Calculated properties

Q: What does optB88-vdW//rev-vdW-DF2 give for the elementary step RuO4* → RuO3* + O* on NH-covered Ru(0001) with 7.9 preadsorbed NH per nm² (in-plane cell area 1.02 nm²) (remark: the same calculation in rev-vdW-DF2 missed its lab check on clean surfaces' barriers; the layer rearranges into a higher form than its reference, and a lower one may exist; the clean surface's value is doubtful; the top lies below the separated reactants or products)?
A: The coverage-induced shift of the transition-state energy from its clean-surface value, both relative to the gas phase is 1.04 eV.

Q: What does optB88-vdW//rev-vdW-DF2 give for the reaction Mo(N(CH3)2)4* → Mo(N(CH3)2)3* + N(CH3)2* on Mo(110) precovered with 11.4 O per nm² (in-plane cell area 1.75 nm²) (remark: the same calculation in rev-vdW-DF2 missed its lab check on clean surfaces' barriers; the layer has a lower arrangement that the search missed; the saddle has no imaginary mode on a rigid slab; the layer rearranges into a higher form than its reference, and a lower one may exist; getting through the layer probably has a higher barrier; it binds differently on the clean surface)?
A: The coverage-induced shift of the transition-state energy from its clean-surface value, both relative to the gas phase is 1.78 eV.

Q: What does r2SCAN+rVV10//rev-vdW-DF2 give for the reaction Rh(acac)(cod)* → Rh(cod)* + acac* on Rh(111) precovered with 5.7 NH per nm² (1.57 nm² cell, acac: acetylacetonate, cod: 1,5-cyclooctadiene) (remark: the same calculation in rev-vdW-DF2 missed its lab check on clean surfaces' barriers; the slab's lower magnetic state isn't used; it binds differently on the clean surface; the clean surface's value is doubtful)?
A: The coverage-induced shift of the transition-state energy from its clean-surface value, both relative to the gas phase is 2.02 eV.

Q: What does RPBE//rev-vdW-DF2 give for SiH2I2(ads) → SiH2I(ads) + I(ads) on MoSi2(112) (tetragonal, Si termination, O precoverage 12.1 nm⁻²) (in-plane cell area 1.24 nm²) (remark: the layer has a lower arrangement that the search missed; the barrier may be too high, as the path starts above the reactants' lowest state; the surface itself rearranges; the layer rearranges into a higher form than its reference, and a lower one may exist; may include a further rebuilding of the surface; it binds differently on the clean surface)?
A: The coverage-induced shift of the transition-state energy from its clean-surface value, both relative to the gas phase is 3.49 eV.

Q: What does RPBE//rev-vdW-DF2 give for the reaction Cu(dmap)2* → Cu(dmap)* + dmap* on Al-terminated θ-CuAl2(001) precovered with 3.8 CH3 per nm² (1.83 nm² cell, dmap: 1-dimethylamino-2-propoxide) (remark: the saddle has no imaginary mode on a rigid slab; the surface itself rearranges; the layer rearranges into a higher form than its reference, and a lower one may exist; the search may have missed a lower arrangement of the layer; it binds differently on the clean surface)?
A: The coverage-induced shift of the transition-state energy from its clean-surface value, both relative to the gas phase is 1.04 eV.

Task: estimate the rev-vdW-DF2 result for the reaction NiCl* → Ni* + Cl* on Al/Ni-terminated NiAl(110) precovered with 7.5 Al(CH3) per nm² (in-plane cell area 0.94 nm²) (remark: this method missed its lab check on clean surfaces' barriers; the barrier may be too high, as the path starts above the reactants' lowest state; the layer rearranges into a higher form than its reference, and a lower one may exist; a reactant or product has no intact minimum).
Answer: coverage-induced shift of the transition-state energy from its clean-surface value, both relative to the gas phase 0.43 eV

Q: What does r2SCAN+rVV10//rev-vdW-DF2 give for the reaction SiH2Cl2* → SiH2Cl* + Cl* on Si-terminated C54-TiSi2(111) precovered with 10.3 Cl per nm² (in-plane cell area 1.36 nm²) (remark: the same calculation in rev-vdW-DF2 missed its lab check on clean surfaces' barriers; the layer has a lower arrangement that the search missed; the surface itself rearranges; counts from the reactant's rearranged layer; may include a further rebuilding of the surface; only an estimate, as no saddle converged; it binds differently on the clean surface; the clean surface's value is doubtful)?
A: The coverage-induced shift of the transition-state energy from its clean-surface value, both relative to the gas phase is 3.37 eV.

Task: estimate the optB88-vdW//rev-vdW-DF2 result for the dissociation of adsorbed O2 into 2 O adatoms on Ir(111) at an acetylacetonate coverage of 3.1 nm⁻² (1.61 nm² cell, acac: acetylacetonate) (remark: the same calculation in rev-vdW-DF2 missed its lab check on clean surfaces' barriers; the layer has a lower arrangement that the search missed; the barrier may be far too high, as the path may not begin at the reactant's lowest pose; counts from the reactant's rearranged layer; the top may be too high, as its layer is in a higher form than the reactant's; the search may have missed a lower arrangement of the layer; the clean surface's cell may differ in width).
Answer: coverage-induced shift of the transition-state energy from its clean-surface value, both relative to the gas phase 0.29 eV